DFT results

Q: What does RPBE give for the (10$\bar{1}$4) surface of LaCeN$_{2}$ in #166?
A: The O adsorption energy (RPBE) is -0.877 eV.

Task: estimate the DFT-r2SCAN result for the (100) surface of Sr$_{3}$CaHf$_{4}$O$_{12}$ in #6.
Answer: surface energy 1.4 J m⁻²

Task: estimate the DFT-r2SCAN result for Y2Tc3Al in R-3m.
Answer: magnetic moment per atom 0.0 μ_B/atom

Q: What does DFT-r2SCAN give for Ba$_{3}$(BO$_{3}$)As in #194?
A: The clamped-ion permittivity ε$_{∞}$ computed with the r2SCAN functional is 4.83.

Task: estimate the DFT-r2SCAN result for TaCu$_{3}$ in #59.
Answer: calculated VBM–CBM gap 0.0 eV

Q: What does DFT-r2SCAN give for the (110) surface of Co$_{14}$Ni in #136?
A: The surface energy is 2.4 J m⁻².

Q: What does DFT-r2SCAN give for the (100) surface of U3Co2Si7 in Cmmm?
A: The E$_{vac}$ − E$_{F}$ is 3.9 eV.

Task: estimate the DFT-HSE06 result for Ba$_{2}$MgTi$_{3}$O$_{9}$ in #123.
Answer: calculated VBM–CBM gap 3.2 eV

Task: estimate the DFT-r2SCAN result for the (011) surface of LaCu$_{5}$Sn in #62.
Answer: r2SCAN molecular adsorption energy of H$_{2}$ -0.13 eV

Task: estimate the DFT-r2SCAN result for Ta$_{4}$NbOs$_{3}$ in #47.
Answer: shear modulus 121 GPa and elastic modulus 317 GPa

Task: estimate the DFT-HSE06 result for BeZnSi2As4 in I-4.
Answer: calculated VBM–CBM gap 1.8 eV

Task: estimate the derived from a search for surface states (r2SCAN) result for YGaN$_{2}$ in #26.
Answer: bulk bandgap retention at the surface with a semilocal functional 98 %